compound, system, theory, remark, result
Ir_6 cluster on the clean m-ZrO2(-111) surface, "lowest-energy isomer identified, without surface reaction", DFT-PBEsol, the same calculation in r2SCAN+rVV10 missed its lab check; rests on an intact structure that is metastable against reacting with the surface, "average adatom–adatom binding energy per atom of the cluster, isolated-adatom reference (positive = attractive) 2.11 eV; energy to remove one atom from the cluster as an isolated adatom 2.48 eV; energy to split into supported clusters of 4 and 2 atoms 2.86 eV; energy to split into supported clusters of 3 and 3 atoms 2.76 eV"
"Zn_6 on bare Ge(100)-p(2×2) featuring buckled surface dimers, no passivation", "lowest-energy isomer identified, without surface reaction", rev-vdW-DF2, the same calculation in r2SCAN+rVV10 missed its lab check, "average adatom–adatom binding energy per atom of the cluster, isolated-adatom reference (positive = attractive) 0.18 eV; energy to remove one atom from the cluster as an isolated adatom 0.36 eV; excess energy per atom relative to the bulk metal 0.07 eV; E_bind per atom, free-atom reference (positive = stable) 1.04 eV; energy to split into supported clusters of 4 and 2 atoms 0.66 eV; energy to split into supported clusters of 3 and 3 atoms 0.42 eV"
Mn3/4H-SiC(0001):H (one H on each top-layer Si), "most stable structure found, including reactions with the surface", rev-vdW-DF2, "the same calculation in r2SCAN+rVV10 missed its lab check; it reacts with the surface, and a lower structure may well be missing", "average adatom–adatom binding energy per atom of the cluster, isolated-adatom reference (positive = attractive) 1.13 eV; E_bind per atom, free-atom reference (positive = stable) 1.88 eV"
Ta_6 cluster supported on a WS2 monolayer, "lowest-energy isomer identified, without surface reaction", DFT-PBEsol, the same calculation in r2SCAN+rVV10 missed its lab check; the intact adatom is only metastable; rests on an intact structure that is metastable against reacting with the surface, "average adatom–adatom binding energy per atom of the cluster, isolated-adatom reference (positive = attractive) 3.55 eV; energy to remove one atom from the cluster as an isolated adatom 5.00 eV"